Simulation summary

At the GGA-PBEsol level, the polar o-phase of Hf$_{0.5}$Zr$_{0.5}$O$_{2}$ (Pca2₁) ((011) thin film, in-plane biaxial strain +2%, one Hf$_{16}$Zr$_{16}$O$_{64}$ quasirandom supercell, homogeneous ferroelectric switching with the path passing through the tetragonal polymorph) (remark: not checked against measurements; the tetragonal structure is distorted) shows a spontaneous polarization P$_{s}$ (half the switched charge along c) of 48.9 μC/cm².